DFT results

crystal & symmetry & system & method & remark & result \\
\hline
gaseous CCl4 & - & name: carbon tetrachloride & ωB97M-V without VV10//ωB97X-D3(BJ) & - & dipole moment 0.00 D; mean static electronic polarizability 10.4 Å³ \\
AlH(N(CH$_3$)$_3$) adsorbate on the Al-terminated (110) surface of Al$_3$Ta & - & - & rev-vdW-DF2 & - & shortest bond from adsorbate Al to surface Al 2.57 Å; shortest bond from adsorbate Al to surface Ta 2.70 Å; shortest bond from adsorbate H to surface Al 1.90 Å; Al-N bond length within the adsorbate 2.10 Å; longest C-N bond length within the adsorbate 1.49 Å; Al-H bond length within the adsorbate 1.74 Å \\
4H-CSi & P6$_3$mc, no. 186 & substitutional Ti impurity at the Si site ($\mathrm{Ti_{Si}}$), 4H, Si(k) site, neutral charge state & DFT-r2SCAN & - & displacement of Ti from the lattice site 0.05 Å \\
beta-Ga2O3 & C2/m & Ag migration by the interstitial mechanism, path: the lowest for long-range travel along one line, charge +1 & DFT-r2SCAN & not checked against measurements & migration barrier at a hydrostatic volume change of -1.5% 0.092 eV; migration barrier at a hydrostatic volume change of +1.5% 0.102 eV; migration barrier at -2% biaxial strain in the (001) plane 0.128 eV; migration barrier at +2% biaxial strain in the (001) plane 0.072 eV; migration barrier at -1% strain under uniaxial stress along [100] 0.105 eV; migration barrier at +1% strain under uniaxial stress along [100] 0.092 eV \\